1. cubic Rb$_4$NaCd$_3$F$_{12}$ (#229): DFT-r2SCAN Re(ε) at 633 nm 1.8, ε″(633 nm) 0.81
2. tetragonal Hf$_4$WIn$_3$ (#123): DFT-r2SCAN Re(ε) at 633 nm 2.7, ε″(633 nm) 28
3. tetragonal La$_5$Sc$_2$Mg (#107): DFT-r2SCAN Re(ε) at 633 nm -16, ε″(633 nm) 23
4. tetragonal Ba$_2$Pt$_3$CuSi$_4$ (#115): DFT-r2SCAN Re(ε) at 633 nm -8.2, ε″(633 nm) 13
5. CoSn-type RhPb: DFT-r2SCAN Re(ε) at 633 nm -4.0, ε″(633 nm) 21
6. orthorhombic Pt$_3$AgB (#44): DFT-r2SCAN Re(ε) at 633 nm -6.8, ε″(633 nm) 19
7. Sr5Ga4 (C2/m): DFT-r2SCAN Re(ε) at 633 nm -3.1, ε″(633 nm) 15
8. orthorhombic La$_4$CuAu$_3$ (#25): DFT-r2SCAN Re(ε) at 633 nm -9.6, ε″(633 nm) 13